PBEsol gives a (101̄0) slab of PdAuIn₂ [P3̄m1, trigonal] (10.9 Å thick) a surface energy σ of 0.83 J/m2.
vdW-DF2 predicts that the (110) surface of Ti2WCu [P4/mmm] (4.5 Å film) (remark: doubtful: it includes the strain energy of another functional's geometry) has a surface energy σ of 1.88 J/m2.
vdW-DF-C09 predicts that the (11-20) surface of AgInSe2 [R3m] (8.6 Å film) (remark: doubtful: it includes the strain energy of another functional's geometry) has a surface energy σ of 0.36 J/m2.
PBEsol predicts that a (1 0 0) slab of HfRuSi [Pnma, orthorhombic] (12.7 Å thick) has a surface energy σ of 2.86 J/m2.